Crystal  Space group  Theory  Bulk modulus [GPa]  experimental value
Ag6Au2Te3S  C2  r²SCAN+rVV10  56  -
AlBeCu6Ga4Li5Sc6  P1  r2SCAN  86  -
4H-BaMnO3  -  r²SCAN+U  132  -
LiMo2O15P3RhTl  P2_1/m  r²SCAN+U  118  -
Sr2N2S  P42/mmc  r2SCAN  62  -
B4CoTi  Cmmm  r2SCAN  264  -
AlFNaO4V  C2/c  r²SCAN+rVV10  92  -
CoMo6Ti  R-3m  r2SCAN  240  -
GaHf2Sb3  P-4m2  r2SCAN  101  -
Ga2Hf2NbTi  P4_2/mmc  r2SCAN  136  -
P2SnZn  Pna2_1  r2SCAN  73  P2SnZn (chalcopyrite, I-42d): bulk modulus 69.4 GPa (298 K)
CFe2Ti3V  Fd-3m  r2SCAN  150  -
Cu2S2Sr  I4_1/amd  r2SCAN  46  -
CoFe2Ni  Fm-3m  r2SCAN  188  -
C2CaLaMn  Pnma  r2SCAN  76  -
CrS4Sc2  I4_1/amd  r2SCAN  63  -
Co3ThY  Immm  r2SCAN  88  -
CdCu2GeS2Se2  C2  r2SCAN  70  -
CuFeSc2O5  P63/mmc  r²SCAN+U  174  -
B3NO3  R32  r2SCAN  102  -
LaMn3O12V4  Im-3  r²SCAN+U  213  -
BiCrNd3Tb3Te  P-6  r2SCAN  53  -
Cu2FeO7Rh3  R3m  r²SCAN+U  196  -
As2CoTa  P6_3/mmc  r2SCAN  178  -